Task: estimate the DFT-r2SCAN result for the (001) surface of orthorhombic TaNiAs2 (Pnma) (ISPIN = 1).
Answer: surface energy 0.84 J/m²

Task: estimate the DFT-r2SCAN result for the (001) surface of tetragonal PrRh2Si2 (I4/mmm).
Answer: surface energy 1.48 J/m²

Task: estimate the DFT-r2SCAN result for the (100) surface of cubic URe3C (Pm-3m).
Answer: surface energy 2.61 J/m²

Q: What does DFT-r2SCAN give for the (013) surface of orthorhombic ZrCuGe (Pnma)?
A: The surface energy is 1.79 J/m².

Task: estimate the DFT-r2SCAN result for the (100) surface of zinc-blende ZnSe (F-43m).
Answer: surface energy 0.60 J/m²
When ZnSe (F-43m) is measured, the surface energy is 0.6 J/m² ((110) face, fracture energy, fracture experiments).

Task: estimate the DFT-PBEsol result for the (102) surface of tetragonal ThPd2Si2 (I4/mmm).
Answer: surface energy 1.71 J/m²

Task: estimate the r2SCAN+rVV10 result for the (311) surface of cubic sodium iodide (NaI) (Fm-3m).
Answer: surface energy 0.32 J/m²

Task: estimate the DFT-r2SCAN result for the (20-21) surface of PrPd6Si4 (P-6m2).
Answer: surface energy 1.22 J/m²

Task: estimate the DFT-r2SCAN result for the (20-21) surface of hexagonal LaAuCd (P-62m).
Answer: surface energy 0.95 J/m²

Task: estimate the DFT-PBEsol result for the (11-21) surface of hexagonal ScCuCd (P-62m).
Answer: surface energy 1.29 J/m²

Q: What does DFT-r2SCAN give for the (331) surface of cubic boron monophosphide (remark: may be polar)?
A: The surface energy is 2.42 J/m².

Q: What does DFT-r2SCAN give for the (310) surface of cubic Sn4P3S (Pm-3m)?
A: The surface energy is 0.43 J/m².

Q: What does DFT-r2SCAN give for the (310) surface of antiperovskite Ti3AlC?
A: The surface energy is 2.48 J/m².

Q: What does DFT-r2SCAN give for the (010) surface of orthorhombic Sn6As2P3S (Cmmm)?
A: The surface energy is 0.37 J/m².

Q: What does DFT-r2SCAN give for the (101) surface of orthorhombic MoNiB2 (Pnma) (ISPIN = 1)?
A: The surface energy is 2.93 J/m².

Task: estimate the r2SCAN+rVV10 result for the (301) surface of K2OsO2Cl4 (I4/mmm).
Answer: surface energy 0.24 J/m²

Q: What does DFT-PBEsol give for the (311) surface of cubic Nb12AlGe2Te (Fm-3)?
A: The surface energy is 2.15 J/m².

Task: estimate the DFT-r2SCAN result for the (101) surface of orthorhombic WNiB2 (Pnma) (ISPIN = 1).
Answer: surface energy 2.88 J/m²

Q: What does DFT-r2SCAN give for the (121) surface of tetragonal double perovskite barium holmium tantalate?
A: The surface energy is 1.40 J/m².

Q: What does r2SCAN+rVV10 give for the (100) surface of monoclinic Dy(OH)2Cl (P21/m)?
A: The surface energy is 0.56 J/m².

Q: What does DFT-r2SCAN give for the (310) surface of orthorhombic HoTiTaO6 (Pna21)?
A: The surface energy is 1.19 J/m².

Task: estimate the DFT-r2SCAN result for the (013) surface of orthorhombic La3Mg2Ag3Cd (Amm2).
Answer: surface energy 0.92 J/m²

Task: estimate the r2SCAN+rVV10 result for the (111) surface of rock-salt SnTe (Fm-3m).
Answer: surface energy 0.39 J/m²

Q: What does DFT-PBEsol give for the (112) surface of tetragonal PrPd5Cu2 (I4/mmm)?
A: The surface energy is 1.62 J/m².